{"compound": "gallium(III) nitride", "system": "Ca_Ga–Vac_Ga complex, μ_tot(q = 0) = 0 μB, μ_tot(q = -1) = 1 μB", "method": "HSE06 hybrid DFT", "remark": "such values missed their lab check", "relaxation energy in charge state 0, from the equilibrium geometry of charge state -1 [eV]": 0.98, "Huang–Rhys factor S for relaxation in charge state 0 from the geometry of charge state -1": 22, "1D effective phonon energy ħΩ, charge 0, 0/-1 CCD [meV]": 40, "relaxation energy in charge state -1, from the equilibrium geometry of charge state 0 [eV]": 1.00, "Huang–Rhys factor S for relaxation in charge state -1 from the geometry of charge state 0": 24, "1D effective phonon energy ħΩ, charge -1, 0/-1 CCD [meV]": 38}
{"compound": "hafnon (hafnium orthosilicate)", "system": "Ni interstitial migration, path: the lowest for long-range travel along one line, charge 0", "method": "HSE06 hybrid DFT", "remark": "not checked against measurements", "minimum eigenvalue of ΔPij = Pij(saddle) − ⟨Pij(ground state)⟩, averaged over orientations, P being the elastic dipole tensor (positive for expansion) [eV]": -1.7, "ΔP2 (ΔP1 ≤ ΔP2 ≤ ΔP3), principal values of the saddle-point elastic dipole minus the orientation-averaged ground-state dipole, positive = expansive [eV]": -1.2, "largest eigenvalue of ΔPij = Pij(saddle) − ⟨Pij(ground state)⟩ averaged over orientations (positive for lattice expansion) [eV]": 2.2}
{"compound": "solid Ba(diglyme)2(C2H12B2N)2 (C2H12B2N has SMILES [BH3-][N+]([BH3-])(C)C)", "system": "crystal of discrete molecules packed in P21/c, 4 f.u. in the primitive cell", "method": "r2SCAN-D4//rev-vdW-DF2", "remark": "the same calculation in rev-vdW-DF2 missed its lab check on differences between like compounds", "static energy of sublimation ΔE_sub, phonons and molecular vibrations excluded [kJ mol⁻¹]": 160.5, "sublimation enthalpy at 298 K from the static energy with a −2RT correction [kJ mol⁻¹]": 155.5, "dispersion component (D4) of the static energy of sublimation [kJ mol⁻¹]": 92.5}
{"compound": "gaseous SiH2(tBu)", "system": "name: (tert-butyl)dihydridosilicon", "method": "binary-encounter-Bethe (BEB) theory on G0W0 levels//ωB97X-D3(BJ)", "remark": "this method missed its lab check", "peak total electron-impact ionisation cross-section [Å²]": 16.3}